Calculated properties

Formula & Symmetry & Theory & Remark & Energy of mixing from VMn2Ga and VNi2Ga in the Fm-3m structure [meV/atom] \\
\hline
GaMnNiV & F$\bar{4}$3m, cubic & RPA@PBEsol & doubtful: it includes the strain energy of another functional's geometry & 19.79 \\